defect stannite zinc indium selenide by PBE → energy relative to the I-4 phase 0.88 meV per atom
tetragonal Li2ZnSnS4 in I-42m, #121 by SCAN (remark: doubtful: it includes the strain energy of another functional's geometry) → energy relative to the I-4 phase 9.86 meV per atom